Computed values

When tetragonal Y8O8STe3 in P4/mmm, #123 is calculated with GGA-PBEsol, the formation enthalpy is -3.1 eV/atom. We ran GGA-PBE on hexagonal Pd8SiGe3 in P-6m2, #187 and found that its formation enthalpy is -0.4 eV/atom. When rhombohedral Ba2HgIn2O6 in R-3m, #166 is calculated with MACE-MPA-0 (machine-learned potential), the formation enthalpy is -1.5 eV/atom. When orthorhombic HfZrO4 in Cmmm, #65 is calculated with LAK (remark: doubtful: it includes the strain energy of another functional's geometry), the formation enthalpy is -3.9 eV/atom. When tetragonal Nb3TaCo12 in P4/mmm, #123 is calculated with PET-OMat-S (machine-learned potential), the formation enthalpy is -0.2 eV/atom. We ran DFT-LDA on rhombohedral Ti4ZrN5 in R-3m, #166 (remark: doubtful: it includes the strain energy of another functional's geometry) and found that its formation enthalpy is -2.1 eV/atom. We ran GGA-PBEsol on hexagonal ScTaN2 in P63/mmc, #194 and found that its formation enthalpy is -1.9 eV/atom. When monoclinic Hf3Ge2SiN8 in Pm, #6 is calculated with AM05, the formation enthalpy is -1.0 eV/atom. When TaNb3P4 in R-3m is calculated with r2SCAN+SOC (remark: doubtful: it includes the strain energy of another functional's geometry), the formation enthalpy is -0.7 eV/atom. We ran GGA-PBEsol on SrAl2SnO6 in R3 (remark: doubtful: it includes the strain energy of another functional's geometry) and found that its formation enthalpy is -2.6 eV/atom. When MoPtS4 in P-6m2 is calculated with rVV10, the formation enthalpy is -0.4 eV/atom. When TlCl in Pm-3m is calculated with GGA-PBE, the formation enthalpy is -1.0 eV/atom. In the lab, it shows a formation enthalpy of -204.1 kJ/mol (298 K). When trigonal IrCu2Ni in P3m1, #156 is calculated with MACE-MPA-0 (machine-learned potential), the formation enthalpy is 0.1 eV/atom. When orthorhombic Ag2ClBr in Amm2, #38 is calculated with GGA-PBEsol, the formation enthalpy is -0.4 eV/atom. When hexagonal BiPd in P63/mmc, #194 is calculated with MACE-MPA-0 (machine-learned potential), the formation enthalpy is -0.3 eV/atom. When trigonal Si3C2Ge in P3m1, #156 is calculated with GGA-PBEsol, the formation enthalpy is 0.2 eV/atom. When PbLaNi2S6 in Fm-3m is calculated with GGA-PBEsol, the formation enthalpy is -0.6 eV/atom. When orthorhombic TaVS5 in Cmmm, #65 is calculated with GGA-PBEsol, the formation enthalpy is -0.4 eV/atom. When trigonal In3AsSb2 in P3m1, #156 is calculated with r2SCAN+D3(BJ)-ATM, the formation enthalpy is -0.2 eV/atom. We ran GGA-PBEsol on hexagonal NbCu5 in P6322, #182 (remark: doubtful: it includes the strain energy of another functional's geometry) and found that its formation enthalpy is 0.2 eV/atom. We ran GGA-PBE on orthorhombic HfNb5Ti4Si6 in Amm2, #38 and found that its formation enthalpy is -0.7 eV/atom. We ran GGA-PBEsol on stishovite (SiO2) (remark: doubtful: it includes the strain energy of another functional's geometry) and found that its formation enthalpy is -2.8 eV/atom. When it is measured, the formation enthalpy is -874.4 kJ/mol (stishovite, 298 K). When tetragonal HfSnSe4 in P-4m2, #115 is calculated with MACE-MPA-0 (machine-learned potential), the formation enthalpy is -0.6 eV/atom. When monoclinic Sn4SSe2Te in C2/m, #12 is calculated with GGA-PBE (remark: doubtful: it includes the strain energy of another functional's geometry), the formation enthalpy is -0.4 eV/atom. We ran BLYP on cubic LiPd2Sn in Fm-3m, #225 and found that its formation enthalpy is -0.6 eV/atom. When monoclinic CrFeB8 in C2/m, #12 is calculated with GGA-PBEsol, the formation enthalpy is -0.3 eV/atom. When HfTiSi2 in Pmm2 is calculated with GGA-PBE (remark: doubtful: it includes the strain energy of another functional's geometry), the formation enthalpy is -0.5 eV/atom. We ran SevenNet-l3i5+D3(BJ) (machine-learned potential) on trigonal W2SSe3 in P-3m1, #164 (P-3m1 ordering, 20% unlike pairs) and found that its formation enthalpy is -0.7 eV/atom. When Au2O3 in Fdd2 is calculated with GGA-PBE, the formation enthalpy is 0.0 eV/atom. As measured, it has a formation enthalpy of -13 kJ/mol. We ran DFT-LDA on rhombohedral Sc4InN5 in R-3m, #166 (remark: doubtful: it includes the strain energy of another functional's geometry) and found that its formation enthalpy is -1.8 eV/atom. We ran SevenNet-l3i5 (machine-learned potential) on Pr3AlC in Pm-3m and found that its formation enthalpy is -0.2 eV/atom. We ran PBE+U on hexagonal Hg4CrGaO7 in P63/mmc, #194 and found that its formation enthalpy is -1.1 eV/atom.